compound & space group & case & measured & theory & calculated Eg [eV] \\
\hline
K2NiF4-type calcium orthogermanate & - & -0.75% (001) biaxial strain & - & B1WC & 4.9 \\
wurtzite CdSe & P63mc & -2.4% uniaxial strain along [1-100] & unstrained CdSe (P63mc): band gap 1.8 eV (295 K) & DD-r2SCANH & 1.9 \\